Within HSE06, NaScSe2 (space group R-3m) is found to have a calculated energy band gap of 2.17 eV.
Within RPBE, the (001) surface of Ce2CoCuGe4 (space group Amm2) is found to have a RPBE E_ads(CO2, molecular) of -0.24 eV.
Within r²SCAN, a neutral vacant silicon site in GaSiO3 (space group P-31m) is found to have a change in net spin moment caused by a single vacancy of 3.95 Bohr magnetons.
Within r2SCAN+rVV10, a neutral vacant selenium site in HgGeSe (space group P21/m) is found to have a change in net spin moment caused by a single vacancy of 0.00 Bohr magnetons.